Calculated properties

Within harmonic transition-state theory on optB88-vdW//rev-vdW-DF2, cyclo[C(CHCH3)CHCHCHCH]_ads → cyclo[C(CHCH2)CHCHCHCH]_ads + H_ads at the ruthenium (10-11) surface (remark: the same calculation in rev-vdW-DF2 missed its lab check on barriers) is found to have a log10 of the forward rate constant in s⁻¹ (200 °C) of 9.7, a log10 of the forward rate constant in s⁻¹ (300 °C) of 10.3, a log10 of the forward rate constant in s⁻¹ (400 °C) of 10.7, a log10 of the backward rate constant in s⁻¹ (300 °C, per site at unit coverages) of 6.1 and a log10 of the reaction probability per collision from the gas (300 °C) of 0.0.

Within harmonic transition-state theory on r2SCAN+rVV10//rev-vdW-DF2, the reaction N2H4* + Br* → NH2NH* + HBr* on Mo(110) precovered with 3.6 Br per nm² (in-plane cell area 1.12 nm²) (remark: the same calculation in rev-vdW-DF2 missed its lab check on clean surfaces' barriers) is found to have a log10 of the forward rate constant in s⁻¹ (200 °C, per site at unit coverages) of -8.2, a log10 of the forward rate constant in s⁻¹ (300 °C, per site at unit coverages) of -4.3, a log10 of the forward rate constant in s⁻¹ (400 °C, per site at unit coverages) of -1.6 and a log10 of the backward rate constant in s⁻¹ (300 °C, per site at unit coverages) of 6.8.

the reaction C2H4* → 2 CH2* on Rh(211) was studied in harmonic transition-state theory on optB88-vdW//rev-vdW-DF2 (remark: the same calculation in rev-vdW-DF2 missed its lab check on barriers), where its log10 of the forward rate constant in s⁻¹ (200 °C) equals 1.6, its log10 of the forward rate constant in s⁻¹ (300 °C) equals 3.6, its log10 of the forward rate constant in s⁻¹ (400 °C) equals 5.1, its log10 of the backward rate constant in s⁻¹ (300 °C, per site at unit coverages) equals 4.9 and its log10 of the reaction probability per collision from the gas (300 °C) equals -0.1.

Within harmonic transition-state theory on optB88-vdW//rev-vdW-DF2, the reaction HCOO* → CO2* + H* on Ir(111) (remark: the same calculation in rev-vdW-DF2 missed its lab check on barriers) is found to have a log10 of the forward rate constant in s⁻¹ (200 °C) of 1.4, a log10 of the forward rate constant in s⁻¹ (300 °C) of 3.5, a log10 of the forward rate constant in s⁻¹ (400 °C) of 4.9 and a log10 of the backward rate constant in s⁻¹ (300 °C, per site at unit coverages) of 1.2.

Within harmonic transition-state theory on RPBE//rev-vdW-DF2, CHCHCCCHCHCC(a) → CCCHCHCC(a) + C2H2(a), IrAl(110), Al/Ir termination is found to have a log10 of the forward rate constant in s⁻¹ (200 °C) of -1.7, a log10 of the forward rate constant in s⁻¹ (300 °C) of 0.9, a log10 of the forward rate constant in s⁻¹ (400 °C) of 2.7 and a log10 of the backward rate constant in s⁻¹ (300 °C, per site at unit coverages) of 1.0.